compound  space group  case  functional  remark  formation energy from the elements [eV/atom]  lab value
TaSnS4  P2/m  -  GGA-PBEsol  doubtful: it includes the strain energy of another functional's geometry  -0.7  -
ZrTi3Ge4Si4  C222  -  LDA  doubtful: it includes the strain energy of another functional's geometry  -0.5  -
stishovite (silicon(IV) oxide)  -  -  r²SCAN  -  -2.9  formation enthalpy -874.4 kJ/mol (stishovite, 298 K)
Pd6NiPtGe4Si4  Cm  -  LAK  doubtful: it includes the strain energy of another functional's geometry  -0.3  -
BaPbAlTaO6  F-43m  -  revPBE  -  -2.4  -
WMoS4  Cm  2D sheet, layer count 1  PET-OMat-S+D3(BJ) (machine-learned potential)  -  -0.9  -
HfZrS4  Cmmm  -  GGA-PBE  -  -1.5  -
caesium magnesium bromide  P6_3/mmc  -  GGA-PBE  -  -1.9  -